DFT results

r²SCAN+rVV10 gives KMoAsS (R3m) a net spin moment of 0.00 Bohr magnetons per atom.

r²SCAN+U predicts that Cu₃InO₆ (Cmmm) has a calculated band gap of 0.68 eV.

r²SCAN+rVV10 gives TiTa2O7 (P21/c) (no spin) a calculated band gap of 2.53 eV.

DFT-r2SCAN predicts that TlYNbO2 (P-1) has a volume of 17.1 Å³/atom.

DFT-r2SCAN gives Au2GeP2 (I41md) a mass per unit volume of 8.15 g/cc, a formation energy ΔEcp relative to the most competing phases of 121 meV atom⁻¹, a cohesive energy Ec of 3.55 eV/atom and a N(EF) of 0.16 per eV per atom.

DFT-r2SCAN predicts that K₂LiRhH₆ (Fm3̄m) has a mass per unit volume of 2.70 g/cc, a formation energy ΔEcp relative to the most competing phases of 70 meV atom⁻¹ and a cohesive energy Ec of 2.68 eV/atom.

r²SCAN+rVV10 predicts that CdSnSb₂ (P4̄m2) has a net spin moment of 0.00 Bohr magnetons per atom.

r²SCAN+rVV10 predicts that BiCd₂Mn₂InTe₄ (Imm2) has an enthalpy of formation of -0.40 eV/atom.